First-principles data

r2SCAN gives trigonal YMgAu2Al2 (P-3m1, #164) a Re(ε) at 633 nm of -4.8 and an imaginary part of the dielectric constant at a wavelength of 633 nm of 9.6.